Computed values

Within rev-vdW-DF2, a cluster of 6 indium atoms on a silanized, (101)-oriented α-cristobalite SiO2 substrate with 2.4 trimethylsilyloxy and 2.4 OH groups per square nanometre (most stable configuration found, no reaction with the surface) (remark: the same calculation in r2SCAN+rVV10 missed its lab check; may include a change of the surface itself; includes a change of depth between the clusters) is found to have a fragmentation energy, N → 4 + 2 atoms, both fragments adsorbed of 2.42 eV.